Computed values

HSE06+D3(BJ) run on monoclinic TaNi2Te3 in #11 finished: DOS within ~0.4 eV of E_F = 0.320 states/eV per atom
r²SCAN+D3(BJ)+SOC run on orthorhombic ScTiCu4Al2 in #70, Lu incorporated on the Sc sublattice (LuSc), 1 of 4 replaced finished: DOS within ~0.4 eV of E_F = 0.309 states/eV per atom
LDA run on trigonal Ti2Mo2S5Te3 in #156, neutral Te vacancy defect (VTe) (site 3 of 3), 36-atom supercell finished: DOS within ~0.4 eV of E_F = 0.616 states/eV per atom
PBEsol run on trigonal In6N3PAs2 in #157 finished: DOS within ~0.4 eV of E_F = 0.160 states/eV per atom